Computed values

- NiS3Ti [C2/m]: DFT (r2SCAN) volume 17.2 Å³/atom
- MgS2Zn [I-42d]: DFT (r2SCAN) formation energy -1.31 eV/atom
- Br4FeLi [P21/c]: r2SCAN+rVV10 density 3.81 g/cm³, energy above competing phases -2 meV/atom, cohesive energy 3.11 eV/atom
- tetragonal rubidium hexaiodotellurate: r2SCAN+rVV10 formation energy -0.89 eV/atom